Calculated properties

According to SevenNet-0+D3(BJ) (machine-learned potential), Ge2Mg6Si (Immm) has a formation energy from the elements of -0.2 eV atom⁻¹.
According to DFT (PBEsol), AlGe2SnY2 (C2/m) (remark: doubtful: it includes the strain energy of another functional's geometry) has a formation energy from the elements of -0.7 eV atom⁻¹.
At the PBE+D2 level, MgO3Zn2 (Cm) (remark: doubtful: it includes the strain energy of another functional's geometry) shows a formation energy from the elements of -1.9 eV atom⁻¹.
According to r2SCAN meta-GGA, AlAsGa2In3N5 (P3m1) (remark: doubtful: it includes the strain energy of another functional's geometry) has a formation energy from the elements of -0.3 eV atom⁻¹.